Formula & Space group & System & Method & Remark & Calculated energy gap [eV] \\
\hline
CrCo$_{3}$S$_{4}$ & P$\bar{4}$3m, No. 215 & - & HSE06 & - & 0.0 \\
Sc4Rh2NiGa & R-3m & (10-10) surface, 3.9 Å film & HSE06 & - & 0.0 \\
CaPdMnGe$_{2}$(100) surface & I$\bar{4}$m2, No. 119 & t$_{film}$ = 8.3 Å & MS0 & - & 0.0 \\
SnGe$_{4}$Si(010) surface & Cm, No. 8 & 6.1 Å layer with hydrogen surface passivation & PBEsol & - & 1.2 \\
Mg$_{4}$Au$_{3}$Cu(11$\bar{2}$0) surface & R$\bar{3}$m, No. 166 & t$_{film}$ = 4.6 Å & r²SCAN & - & 0.0 \\
Ti$_{3}$ZnAl$_{2}$ & P4/mmm, No. 123 & - & vdW-DF2 & - & 0.0 \\
Ba$_{2}$SiTe$_{4}$ & Ama2, No. 40 & - & r²SCAN & - & 1.7 \\
Cd$_{2}$SSe(100) surface & Pmmn, No. 59 & t$_{film}$ = 7.8 Å & N12-SX & - & 1.0 \\
CaIr$_{2}$B$_{2}$ & - & (010) surface slab, ca. 9 Å thick, outermost calcium exchanged for magnesium & HSE12s & - & 0.0 \\
InGaTe$_{2}$ & P$\bar{3}$m1, No. 164 & - & HISS & - & 1.1 \\
Pd$_{4}$CuSn(100) surface & C2/m, No. 12 & t$_{film}$ = 9.0 Å & BEEF-vdW & - & 0.0 \\
MgHgSe$_{2}$ & Cm, No. 8 & - & OFR2 & - & 0.8 \\
Ba2Fe2OSe2F2 & I4/mmm & - & HSE06 & doubtful & 1.6 \\
VMnGa(110) surface & I4mm, No. 107 & t$_{film}$ = 12.6 Å & HSE06 & - & 0.0 \\
MnNi2Al3 & - & (110) film, about 8 Å thick, with In for the outermost Al & HSEsol & - & 0.0 \\
TaRuCoGa & F-43m & - & HSE06 & - & 0.0 \\